Computed values

At the SevenNet-0 (machine-learned potential) level, Rb<sub>2</sub>Sn<sub>2</sub>O<sub>3</sub> (rubidium tin oxide) in #166 ((0001)-plane biaxial strain: +1%) shows an energy relative to the unstrained cell of 1.153 meV/atom and a mean in-plane stress, positive in tension of 0.736 GPa.